gamma-germanium monotelluride, under 2 GPa pressure | rev-vdW-DF2 (remark: doubtful) | refractive index n (λ = 589 nm): 2.755; vs measured: GeTe (R3m) at ambient pressure: refractive index = 6
V4Fe5Ge (space group P4/mmm, #123) | DFT (r2SCAN) (remark: doubtful: two programs disagree under PBEsol) | refractive index n (λ = 589 nm): 3.429 | imaginary refractive index (589 nm): 2.861 | refractive index n (λ = 193 nm): 1.254 | imaginary refractive index (193 nm): 2.213
bcc niobium metal, under biaxial strain of +1.6% in the (110) plane | DFT (PBEsol) (remark: doubtful: two programs disagree under PBEsol) | refractive index n (λ = 589 nm): 2.926; vs measured: unstrained Nb (Im-3m): refractive index = 2.89 (at 506 nm)
B2 TiRu (space group Pm-3m, #221) | DFT (r2SCAN) (remark: doubtful: two programs disagree under PBEsol) | refractive index n (λ = 589 nm): 5.697 | imaginary refractive index (193 nm): 2.865
Ag2Ni (space group P-3m1) | DFT (r2SCAN) | refractive index n (λ = 589 nm): 2.463 | refractive index n (λ = 193 nm): 1.144 | imaginary refractive index (193 nm): 1.475
NdRh6Ge4 (space group P-6m2, #187), under 16 GPa pressure | SG4 (remark: doubtful) | refractive index n (λ = 589 nm): 3.508 | imaginary refractive index (589 nm): 3.094
SrAuNiBiSb (space group P4/nmm, #129) | DFT (PBEsol) (remark: doubtful: two programs disagree under PBEsol) | refractive index n (λ = 589 nm): 2.611
TiMn4Al (space group F-43m), -4.5% biaxial strain in the (111) plane | DFT (r2SCAN) (remark: doubtful: two programs disagree under PBEsol) | refractive index n (λ = 589 nm): 3.615 | imaginary refractive index (589 nm): 4.841 | imaginary refractive index (193 nm): 2.606